r2SCAN run on alpha-Al2O3 (R-3c), nickel at an interstitial site, net spin moment: 0 μB for charge 0, 1 μB for charge -1 (remark: one charge is never the lowest (negative U); such values missed their lab check) finished: Franck–Condon relaxation energy in charge state 0 after a vertical transition from charge state -1 = 1.61 eV, S (q = 0, from the q = -1 geometry) = 39, energy of the effective phonon mode at charge 0, 1D configuration coordinate for the 0/-1 transition = 34 meV, energy of the effective phonon mode at charge -1, 1D configuration coordinate for the 0/-1 transition = 37 meV, free-to-bound emission linewidth at 0 K (hole capture in charge state -1) = 0.68 eV
r2SCAN run on RhAl (Pm-3m), tin-on-rhodium substitution (remark: not checked against measurements; may not be converged with the cell's size) finished: solution energy of Sn relative to bulk Sn and bulk Rh = 5.12 eV
r2SCAN run on amorphous In-Ga-Zn oxide (In:Ga:Zn = 2:1:2), In atom (with a share of the trapped electrons; neighbours O at 2.11, 2.23, 2.24, 2.25 and 2.41 Å; nearest metal In at 2.93 Å; 1.97 Å from the defect) at an O vacancy (charge 0; the missing O was bonded to 2 In and 1 Ga; nearest metals In at 1.5 Å, In at 2.0 Å, Ga at 2.1 Å, Ga at 3.2 Å and Zn at 3.4 Å) (remark: not checked against measurements; a learned potential made the glass; with the core hole its sign may differ) finished: initial-state indium 1s core-electron binding energy minus its mean value in the film without defects = 0.00 eV, defect-induced initial-state shift in the In 1s binding energy of the same atom = 0.36 eV
LAK ΔSCF on r2SCAN geometries run on a-InGaO (In:Ga = 3:1), Ga atom (neighbours O at 1.78, 1.83, 1.84 and 1.93 Å; nearest metal In at 3.02 Å), defect-free, melt-quenched sample 6 (remark: not checked against measurements; a learned potential made the glass) finished: Ga 2p XPS binding energy shift vs. the mean over Ga atoms in the defect-free film = -0.01 eV